First-principles data

La4Pb2O [I4/mmm], uniaxially strained by -2.4% along [100] by PBEsol -> density of states within about 0.2 eV of the Fermi level 1.207 states/eV per atom, energy relative to the unstrained cell 4.912 meV/atom, uniaxial stress, positive in tension -2.007 GPa
HfSnPt2S8 [P2/m] by r²SCAN+D3(BJ) (remark: doubtful) -> hole mass (harmonic mean over directions) 1.122 m_e
NaAgTlPO4 [I-4] by HSE06 -> density 5.954 g/cm³, mean distance to the nearest neighbour 1.911 Å, lattice constant a 5.638 Å, lattice constant c 7.549 Å, mean distance from the Ag site to its 4 nearest neighbours 2.386 Å
Li2CaPH [Cmcm] by r2SCAN -> volume 14.9 Å³ per atom